Computed values

## amorphous In-Ga-Zn oxide (In:Ga:Zn = 1:3:6), Zn atom (with a share of the trapped electrons; neighbours O at 1.94, 1.94 and 2.37 Å; nearest metal Ga at 2.36 Å; 1.82 Å from the defect) at an O vacancy holding one H (charge -1; as H on metal; the missing O was bonded to 2 Ga and 2 Zn; nearest metals Ga at 1.3 Å, Zn at 1.8 Å, Zn at 2.0 Å, Zn at 3.1 Å and Ga at 3.6 Å)
HSE06 on r2SCAN geometries results
remark: such values missed their lab check; a learned potential made the glass; metals trap two of the electrons, and in HSE06 such forms are almost never as stable as charge +1; includes a lasting rearrangement of the glass
C_Q(⁶⁷Zn): 39.9 MHz
electric field gradient asymmetry parameter: 0.67

## α-Al2O3(0001) (hydroxylated, bridging OH: 15.3 nm⁻²), band of the bend of OH bonded to two Al (the 3rd highest in wavenumber of 3 such; one mode per cell) at the reacting site before the step O-H* + SiCl4 → O-SiCl3* + HCl, 1.4 nm² cell
PBEsol results
remark: not checked against measurements; less sure, as it couples to atoms that were held
I_IR per cell (E ⊥ surface): 8.8 km/mol

## gas-phase dissociative ionization e⁻ + GeMe2Cl2 → GeMe2Cl⁺ + Cl + 2 e⁻
r2SCAN-D4//ωB97X-D3(BJ) results
remark: not checked against measurements
thermochemical threshold at 0 K: 11.22 eV

## Ge4Se3S (space group P-1), F on S's site, an ordered alloy
DD-RSH-CAM results
remark: this method missed its lab check
charge-state transition level (-1/+1) referenced to the VBM: 0.99 eV
charge-state transition level (-1/+1) under the CBM: 0.43 eV

## a-In–Ga–Zn–O with cation ratio In:Ga:Zn = 3:1:2, O atom (bonded to 3 In; to 3 In and 1 Zn without the defect; 2.11 Å from the defect) at an O vacancy holding one H (charge -1; as H on metal; the missing O was bonded to 2 In, 1 Ga and 1 Zn; nearest metals Zn at 1.9 Å, Ga at 2.0 Å, In at 2.1 Å, In at 2.4 Å and Ga at 3.4 Å)
r2SCAN results
remark: not checked against measurements; a learned potential made the glass; it may ionize in a larger cell; metals trap two of the electrons, and in HSE06 such forms are almost never as stable as charge +1; without the cell's charged background, about 0.2 eV higher per unit of positive charge; with the core hole its sign may differ
initial-state contribution to the O 1s binding energy shift from the average over O atoms in the defect-free film: -0.23 eV
ΔE_B(O 1s, initial state) with respect to the same site in the defect-free cell: -0.33 eV

## Al2O3/In0.5Ga0.5As(001) stack (As-terminated substrate), As atom (bonded to 1 Ga at 2.49 Å, 1 As at 2.50 Å and 1 In at 2.63 Å; 0.0 Å from the defect's centre; 1.0 Å into the In0.5Ga0.5As from the interface) at an As dangling bond (backed by one As, one Ga and one In) (charge -1; 1.0 Å into the In0.5Ga0.5As from the interface) in a stack
r2SCAN ΔSCF on HSE06 geometries results
remark: atoms' shifts narrowly missed their lab check; one small model of the interface; the alloy is an ordered stand-in
As 3d binding energy shift with respect to the same atom without the defect: -1.23 eV

## free-standing (100) slab of cubic (Fm-3m) ZrO2 with 4 cation layers, bare
r2SCAN on r2SCAN+rVV10 geometries results
remark: not checked against measurements
total energy of the corresponding bulk phase relative to the bulk m-phase (P21/c): 167.6 meV per cation

## polar orthorhombic (Pca21) ZrO2 with Mg on 6.25% of the cation sites and compensating vacancies on 3.12% of the O sites, stress-free, one quasi-random Zr30Mg2O62 cell, uniform polarization reversal with oxygen crossing the cation planes, through Pbcm
r2SCAN results
remark: not checked against measurements
polarisation switching barrier: 143.3 meV per formula unit
energy difference between the reversed and initial states at fixed dopant positions: 21.1 meV per formula unit
c-axis spontaneous polarization, half the polarization change on switching: 72.3 μC cm⁻²

## Ru(0001), with a full layer of H in fcc hollows, N atom (bonded to 2 H, and to 2 Ru of the surface) of intact adsorbed NH2, coverage 0.99 per nm²
RPBE ΔSCF on r2SCAN+rVV10 geometries results
remark: not checked against measurements; at best metastable, as a reacted form is lower; a bond of the surface opens
nitrogen 1s core-electron binding energy shift (ΔCEBE) from N bonded to 3 H in gaseous NH3, after addition of the work function of the surface without adsorbate: -2.50 eV

## amorphous In-Zn mixed oxide with a molar In-to-Zn ratio of 1:1, O atom (bonded to 4 Zn; to 1 In and 3 Zn without the defect; 2.85 Å from the defect) at interstitial H (charge -1; as a hydroxyl; nearest metals Zn at 2.4 Å, Zn at 2.6 Å, Zn at 2.7 Å, Zn at 2.7 Å and Zn at 2.9 Å)
HSE06 on r2SCAN geometries results
remark: such values missed their lab check; a learned potential made the glass; it may ionize in a larger cell; metals trap two of the electrons, and in HSE06 such forms are almost never as stable as charge +1; includes a lasting rearrangement of the glass
oxygen-17 quadrupolar coupling C_Q: 1.92 MHz

## cubic ZnTe (space group #216), substitutional silicon impurity at the zinc site
HSE06 results
remark: a charge may not be stable; spin-orbit coupling matters here, and is left out
charge-state transition level (-2/0) referenced to the VBM: 2.29 eV
charge-state transition level (-2/0) under the CBM: 0.03 eV

## InGaZnO4 (space group P2/m), F on O's site next to Li on Zn's site, Ga and Zn ordered in rows, charge +2, spin 1, on the O site with 3 In and 1 Zn at a mean 2.12 Å, about C1 symmetry, nucleus: O with 2 Ga at 1.86 to 2.11 Å and 2 Zn at 2.04 to 2.05 Å, 2.65 Å from the atom with the most spin
r2SCAN on HSE06 geometries results
¹⁷O quadrupole coupling constant: -2.69 MHz
spin density integrated over the atom's Voronoi cell: 0.067 electrons

## Cu/Ir(100) (single adatom)
PBEsol results
remark: the same calculation in r2SCAN+rVV10 missed its lab check on metal adatoms
adatom binding energy relative to the free atom (negative = bound): -4.354 eV

## gaseous chloromethane (CH3Cl), Cl atom (bonded to C), isolated molecule
HSE06 ΔSCF on r2SCAN+rVV10 geometries results
chlorine 2p3/2 ionisation energy referred to the vacuum level and calibrated against one measured line: 206.26 eV
Cl 2p3/2 core-level shift (CLS) from the line of Cl bound to H in gas-phase HCl: -1.13 eV

## zinc-blende InP (space group F-43m), Ba on In's site
r2SCAN+rVV10 with HSE06 band edges results
remark: this method missed its lab check on levels
zero-phonon line (ZPL) for hole capture at q = -1: 0.72 eV

## silanol-terminated SiO2 (α-cristobalite, (101) face) with 4.9 single ≡Si–OH sites per nm², Hf atom (in C5H7HfO2; bonded to 2 O and 5 C, and to O of the surface) of the adsorbed product of the step O-Hf(C5H5)(NMe2)(OH)* + H2O → O-Hf(C5H5)(OH)2* + HNMe2 (earlier: HfCp(NMe2)3 binds at O-H and loses NMe2 as HNMe2, then H2O replaces the grafted group's NMe2 with OH, releasing HNMe2), coverage 0.61 per nm²
HSE06 ΔSCF on r2SCAN+rVV10 geometries results
remark: its lab check passed, but had no case like this; its calibration, in a metal, may not carry over; the product may have lower forms; less sure for a transition metal in a compound
Hf 4f7/2 BE (vs. E_vac of the adsorbate-free surface, one-point calibration to experiment): 22.32 eV

## orthorhombic Mo2C (space group #60), aluminum impurity atoms dissolved, rich limits set by the pure elements or spontaneous vacancies, ignoring other compounds
RPBE on r2SCAN geometries results
remark: the same calculation in r2SCAN missed its lab check
activation energy for Mo-vacancy-mediated diffusion at equilibrium under Mo-rich conditions, referenced to the most stable site: 4.94 eV
equilibrium E_a for Mo-vacancy-assisted diffusion from the ground-state site, C-rich: 4.67 eV

## bare rutile TiO2(110), reaction Ti* + Hhfac(g) → Ti(hfac)* + H* (on O) at a top Ti atom (originally bonded to 5 O), 1.15 nm² cell
r2SCAN+rVV10 results
remark: not checked against measurements; sensitive to the slab's thickness
reaction energy of the ligand's uptake: -2.25 eV

## amorphous In-Ga-Zn oxide (In:Ga:Zn = 5:1:3), Zn atom (bonded to 4 O; 3.76 Å from the defect) at an O vacancy (charge +2; the missing O was bonded to 3 In and 1 Ga; nearest metals In at 2.3 Å, In at 2.3 Å, Ga at 2.5 Å, In at 2.6 Å and In at 3.4 Å)
r2SCAN results
remark: not checked against measurements; a learned potential made the glass; without the cell's charged background, about 0.2 eV higher per unit of positive charge; with the core hole its sign may differ
initial-state contribution to the Zn 1s binding energy shift from the average over Zn atoms in the defect-free film: 0.28 eV
ΔE_B(Zn 1s, initial state) with respect to the same site in the defect-free cell: 0.04 eV

## the reaction Al(CH3)2Cl2* + TaCl4* → Ta(CH3)Cl4* + Al(CH3)Cl2* on Al-terminated Al3Ta(110)
r2SCAN+rVV10//rev-vdW-DF2 results
remark: the same calculation in rev-vdW-DF2 missed its lab check; the program warned about an electronic state; the saddle is only one stage's, and another may be higher; DFT didn't follow the whole path; further bonds break past the saddle
transition-state energy relative to the separately adsorbed reactants: 2.38 eV

## clean W(110) surface, (cyclopentadienyl)tris(dimethylamido)hafnium adsorbed on a full inhibitor layer of (dimethylamino)trimethylsilane (bound by SiMe3(NMe2) → SiC5H14N* + ½ H2; 2.0 per nm²), 1.48 nm² cell, gas at 10 Pa
transition-state theory on r2SCAN+rVV10 results
remark: not checked against measurements; with estimated vibrations
log10(equilibrium coverage) of the molecularly adsorbed species at 250 °C, as a fraction of sites and with reactions neglected: -9.5

## the gas-phase dissociative electron attachment e⁻ + iPr-amd → (CH3)2CHNC(CH3)N⁻ + iPr, parent molecule: the neutral radical of the N,N'-diisopropylacetamidinato ligand
B2GP-PLYP-D3(BJ)//ωB97X-D3(BJ) results
remark: not checked against measurements
thermochemical threshold at 0 K: 1.14 eV

## free-standing (111) slab of polar orthorhombic (Pca21) HfO2 with 5 cation layers, polar axis c, with 1 × (F⁻ added on the positive face and H⁺ added on the negative face) per 45 Å² cell
r2SCAN+rVV10 results
remark: not checked against measurements
surface energy (mean of both faces, relative to the crystal and free HF at 0 K): 1.20 J m-2
energy measured from the monoclinic (P21/c) bulk and a reservoir of free HF at 0 K: 381.5 meV per cation
total energy of the corresponding bulk phase relative to the bulk m-phase (P21/c): 44.8 meV per cation
reaction energy relative to the bare film per pair of charges added to the surfaces, with uptake of HF (negative if favorable): -3.152 eV

## diamond cubic Si (space group #227), pair made of nitrogen on a lattice site and tin on a lattice site, in its lowest form at each charge
DD-r2SCAN results
minimum principal component of the elastic dipole tensor, charge state -1, Fermi level at the valence band maximum (positive for expansion): -14.2 eV
intermediate principal value of the elastic dipole tensor (positive = expansive) for charge state -1, Fermi level at the VBM: -14.2 eV
largest elastic dipole eigenvalue at charge -1, Fermi energy at the valence-band maximum (positive if the lattice expands): 4.4 eV

## gas-phase dissociative electron attachment e⁻ + Si(CH2Ph)(OMe)3 → Si(CH2Ph)(OMe)2 + OCH3⁻
r2SCAN-D4//ωB97X-D3(BJ) results
remark: not checked against measurements
thermochemical threshold at 0 K: 3.49 eV

## HF attack on a Si(OSiH3)F2-OSiH3 cluster representing SiO2 with Si–O bond rupture in aqueous medium, no further explicit waters, etchant at 1 mol/L, associative path
ωB97M-V/C-PCM//B3LYP-D4 results
remark: this method missed its lab check; the change with temperature is unreliable
log₁₀(k_TST/s⁻¹) per bond (80 °C, [etchant] = 1 M): -4.7

## wurtzite GaN, pair made of a substitutional boron impurity at the gallium site and a missing gallium atom, net spin 1 μB at charge -2 and 0 μB at charge -3
HISS results
remark: from an extrapolated curve; such barriers missed their lab check, and real ones can be far lower
classical hole capture barrier at charge -3 from the configuration coordinate diagram: 1.36 eV

## Mo(110), with half a layer of O in threefold hollows (2×1), In atom (in CH3In; bonded to C, and to 3 Mo of the surface) of reacted InMe3 (split into CH3In (on Mo) and 2 × CH3 (on Mo)), coverage 0.89 per nm²
r2SCAN ΔSCF on r2SCAN+rVV10 geometries results
remark: its lab check passed, but had no case like this; its calibration, in a metal, may not carry over; other products may be lower
In 3d5/2 BE (vs. E_F, one-point calibration to experiment): 444.59 eV

## N_O defect in a-In-Ga-Zn-O with a cation ratio of In:Ga:Zn = 10:1:1, at an O site originally bonded to Ga at 1.84 Å, In at 2.04 Å, In at 2.14 Å
r2SCAN results
remark: a learned potential made the glass; not checked against measurements, and a related check on crystals missed; the RPA puts such levels lower in energy; one site in one model
charge-state transition level (-1/+1) under the CBM: 0.46 eV

## wurtzite GaN with Sb on 16.7% of the cation sites, stress-free, one quasi-random Ga40Sb8N48 cell
r2SCAN results
remark: not checked against measurements
unit-cell dimension a: 3.265 Å
unit-cell edge c: 5.272 Å

## zinc blende GeSi (space group #216), substitutional indium impurity at the silicon site, with the pure elements as reservoirs
HSE06 results
remark: not checked against measurements
formation energy ΔE_f with the Fermi level at the center of the bandgap: 0.87 eV
defect charge state q (E_F at midgap): -1 e
defect formation energy at the valence band maximum (q = 0): 1.20 eV
defect formation energy at the valence band maximum (q = -1): 1.42 eV

## cubic TiF2 (space group #225)
rev-vdW-DF2 results
remark: not checked against measurements; open d shells are described poorly without a U
harmonic formation enthalpy at 298 K relative to solid Ti and gaseous F2 at 1 bar: -2.834 eV per atom